BeRb4Sb2 (#166)
functional: r2SCAN+rVV10
mean atoms-in-molecules (AIM) charge on Rb: 0.73 e
mean atoms-in-molecules (AIM) charge on Be: 1.35 e
mean atoms-in-molecules (AIM) charge on Sb: -2.14 e

Sr2PdPt4Sn3 (P-4m2)
functional: r²SCAN
mean atoms-in-molecules (AIM) charge on Sr: 1.44 e
mean atoms-in-molecules (AIM) charge on Pd: -0.30 e
mean atoms-in-molecules (AIM) charge on Pt: -1.07 e
mean atoms-in-molecules (AIM) charge on Sn: 0.57 e

C10H8Cl2O3 (#9)
functional: r2SCAN+rVV10
mean atoms-in-molecules (AIM) charge on C: 0.28 e
mean atoms-in-molecules (AIM) charge on H: 0.16 e
mean atoms-in-molecules (AIM) charge on O: -1.20 e
mean atoms-in-molecules (AIM) charge on Cl: -0.23 e

RhSeBr (#12)
functional: r2SCAN+rVV10
mean atoms-in-molecules (AIM) charge on Rh: 0.42 e
mean atoms-in-molecules (AIM) charge on Se: -0.06 e
mean atoms-in-molecules (AIM) charge on Br: -0.37 e